DFT results

Tl₂Se₂O₅ [P1], neutral thallium monovacancy (5-fold site), supercell of 27 atoms by B3LYP → calculated largest E_g near the Fermi energy 2.866 eV, calculated energy gap between occupied and unoccupied states 1.465 eV, total spin moment per cell 1 μB, maximum site-projected spin moment 0.253 μB
TiTa₂Ge₃Si₃ (0 0 1) [C2], d_slab = 6.7 Å by DFT-r2SCAN → surface energy per unit area 2.2 J m⁻²
SrCuGa₂Al [I-4m2], nickel incorporated on the copper sublattice, 1 in every 5 substituted by DFT-HSE06 → density of states within about 0.4 eV of the Fermi energy 0.338 states/eV per atom
InAl₂Sb₃ [Pm], neutral indium-on-aluminum antisite defect (site 1 of 4), supercell of 48 atoms by DFT-r2SCAN → mean radial shift ⟨Δr⟩ of the defect's first neighbours (negative if inward) 0.124 Å, max. displacement of host atoms 0.129 Å
RhAl₂ [P-62m], palladium incorporated on the rhodium sublattice (site 1 of 2), 16.7% Pd doping by DFT (LDA) → density of states within about 0.4 eV of the Fermi energy 0.281 states/eV per atom
ScTiNi₂ [P4/mmm], platinum incorporated on the nickel sublattice, 25% Pt doping by DFT-PBEsol → density of states within about 0.4 eV of the Fermi energy 0.951 states/eV per atom
TiCr₂ [Fd-3m], antimony incorporated on the titanium sublattice, 12.5% Sb doping by DFT-HSE06 → density of states within about 0.4 eV of the Fermi energy 0.386 states/eV per atom
La₂Ni (1 1 0) [C2/m], d_slab = 14.0 Å by HISS (remark: doubtful: it includes the strain energy of another functional's geometry) → surface energy per unit area 0.8 J m⁻²
HfFe₅ [F-43m], neutral hafnium monovacancy, supercell of 24 atoms, under iron-rich conditions by r2SCAN+rVV10 (remark: doubtful: it includes the strain energy of another functional's geometry) → ΔE_f 4.9 eV
Ba3HfTi2O9 [P-3m1], neutral Ba vacancy (site 2 of 2), 30-atom cell by DFT-HSE06 (remark: doubtful: the moment doesn't fit the electron count, so bands are partly filled on this k-mesh) → calculated largest E_g near the Fermi energy 3.159 eV, calculated energy gap between occupied and unoccupied states 0.000 eV, total spin moment per cell 1 μB, maximum site-projected spin moment 0.265 μB
Y₂Ge₅ (1 0 0) [Pmmn], d_slab = 3.9 Å by DFT-r2SCAN → density of states within about 0.2 eV of the Fermi energy 0.270 states/eV per atom
ZrTi₂Sn₂Se₁₀, 2D sheet by DFT-PBEsol → CBM depth below vacuum 5.4 eV
La3Bi2S [P-3m1] by DFT-HSE06 (remark: doubtful: it includes the strain energy of another functional's geometry) → ΔH_f -1.6 eV/atom
Ga₂BN₃ [Amm2] by r2SCAN+rVV10 → mean Ga–neighbor distance (3 nearest neighbors) 1.845 Å
CaPd₂Zn₂ (1 0 0) [I4/mmm], d_slab = 8.2 Å by DFT-r2SCAN → surface energy per unit area 1.1 J m⁻²
TbPtP (11-20) [P-6m2], d_slab = 4.1 Å by PET-OMat-S (machine-learned potential) → surface energy per unit area 1.4 J m⁻²
Zr₂TiGeO₈ (1 0 0) [Cmmm], d_slab = 9.9 Å by TASK → VBM depth below vacuum 7.8 eV
HfZr5VSb2 [Amm2] by WC → calculated bandgap energy 0.0 eV
Zr₆RuIn (10-10) [R-3], d_slab = 7.0 Å by DFT-r2SCAN → electron work function 3.7 eV
CsUAgSe₃ [Cmcm] by DFT-r2SCAN → density of states within about 0.4 eV of the Fermi energy 0.283 states/eV per atom, spin polarisation of the electronic states near the Fermi level 99.98 %, maximum site-projected spin moment 2.108 μB
MoSi2O6 [C2/c], (001) surface, 9.7 Å film by DFT-r2SCAN → VBM depth below vacuum 7.2 eV
Ba₂SrS₃ (1 0 0) [Immm], d_slab = 11.0 Å by DFT-PBEsol → surface energy per unit area 0.8 J m⁻²
BeHg₄Te₅ (0 1 0) [Cm], d_slab = 6.7 Å by HSEsol → calculated bandgap energy 1.6 eV
TiRhAs (10-10) [P-62m], d_slab = 5.6 Å by DFT-r2SCAN → electron work function 4.1 eV